ZnAuGe(110) surface in F-43m, 8.6 Å thick film; r2SCAN; average nearest-neighbor distance 2.575 Å; distance between the top and bottom atomic planes of the slab 6.935 Å; min. internuclear distance 2.519 Å
ZnAu2PtSc4(11-20) surface in R-3m, 7.0 Å thick film; r2SCAN; average nearest-neighbor distance 2.771 Å; distance between the top and bottom atomic planes of the slab 4.862 Å; min. internuclear distance 2.669 Å